Within r²SCAN, a Zn atom (bonded to 3 O at 1.89 to 1.91 Å) in amorphous indium zinc oxide with an atomic In:Zn ratio of 1:2 (defect-free quenched configuration #4) (remark: such values missed their lab check; a learned potential made the glass) is found to have a quadrupole coupling C_Q of ⁶⁷Zn of 52.1 MHz and a field-gradient asymmetry η of 0.04.

A Zn atom (bonded to 3 O and 1 H; to 4 O without the defect; 1.95 Å from the defect) at an O vacancy holding two H (charge +2; as one H on metal and a hydroxyl; the missing O was bonded to 2 Ga and 1 Zn; nearest metals Ga at 1.8 Å, Zn at 2.2 Å, Ga at 2.9 Å, Zn at 3.1 Å and Ga at 3.2 Å) in amorphous gallium zinc oxide with an atomic Ga:Zn ratio of 1:1 was studied in LAK on r2SCAN geometries (remark: such values missed their lab check; a learned potential made the glass), where its quadrupole coupling C_Q of ⁶⁷Zn equals 37.7 MHz.